tetragonal BaLi$_{2}$SiTe$_{4}$ (space group #121) | HSE06+D3 | calculated least direct gap 1.22 eV | calculated band gap with spin-orbit coupling 1.20 eV | density 4.90 g/cm³ | energy above competing phases -2 meV/atom